{"compound": "bare Ru(0001)", "system": "band of the Ru-C stretch of C bonded to O and Ru (one mode per cell) at the reacting site before the step W(CO)5* → W(CO)4* + CO* (earlier: W(CO)6 dissociates at its bond to CO), 1.0 nm² cell", "method": "PBEsol", "mean bond distance of the stretching bonds [Å]": 1.880}
{"compound": "amorphous SiO2 with 4.1 OH per nm²", "system": "band of the Ru-C stretch of CH bonded to two C and Ru (the lower in wavenumber of 2 such; one mode per cell) at the reacting site before the step O-H* + O-Ru(EtCp)* → (O)2Ru* + EtCpH (earlier: Ru(EtCp)(dmpd) binds at O-H and loses dmpd as Hdmpd; dmpd = 2,4-dimethylpentadienyl), 1.5 nm² cell", "method": "rev-vdW-DF2", "remark": "one small patch, and a learned potential made the glass", "mean bond distance of the stretching bonds [Å]": 2.128}
{"compound": "H/Si(100)-(2×1) at 1 ML coverage (one H on each dimerized Si)", "system": "band of the Hf-N stretch of N bonded to two C and Hf (mixed with the rock of CH3 bonded to N; symmetric N-C stretch of CH3 bonded to N; 2 modes per cell) at the reacting site after the step Si-H* + HfCp(NMe2)3 → Si-Hf(C5H5)(NMe2)2* + HNMe2, 1.2 nm² cell", "method": "r²SCAN+rVV10", "remark": "the product may have lower forms", "mean bond distance of the stretching bonds [Å]": 2.017, "Cartesian harmonic force constant k coupling the two atoms along their bond [eV/Å²]": 18.5, "contribution of the assigned motion to the band [%]": 46}
{"compound": "β-Si3N4(0001) with 6.0 NH2 and 6.0 NH per nm²", "system": "band of the N-H stretch of weakly hydrogen-bonded NH2 bonded to Si (one mode per cell) at the reacting site before the step N-HfCl2(NH2)* + NH3 → N-HfCl(NH2)2* + HCl (earlier: HfCl4 binds at N-H and loses Cl as HCl, then NH3 replaces the grafted group's Cl with NH2, releasing HCl), 1.5 nm² cell", "method": "r²SCAN+rVV10", "mean bond distance of the stretching bonds [Å]": 1.021, "Cartesian harmonic force constant k coupling the two atoms along their bond [eV/Å²]": 38.4, "HB length (H...N) [Å]": 2.25}